## W5Te2Se2S6 (space group P-6)
HSE06+D3 results
calculated band gap: 1.05 eV

## BiAs (space group Pnma)
HSE06+D3 results
magnetic moment: 0.00 μB per atom

## BaGe2PN5 (space group P2_12_12_1)
HSE06 results
calculated least direct gap: 4.06 eV

## Bi2GeSe4 (space group R-3m)
r2SCAN+D4 results
density: 6.98 g/cm³
energy above competing phases: 28 meV/atom